Computed values

With r²SCAN, we obtain for hydrogen in an interstitial position in tantalum nitride (Ta₄N₃) (I4/mmm, No. 139) (H₂ partial pressure of 1 bar, provided no compound precipitates) (remark: not checked against measurements) a base-10 logarithm of the solid solubility of hydrogen at 100 °C in atoms per matrix atom of -3.4, a base-10 logarithm of the solid solubility of hydrogen at 400 °C in atoms per matrix atom of -3.6 and a base-10 logarithm of the solid solubility of hydrogen at 800 °C in atoms per matrix atom of -3.6.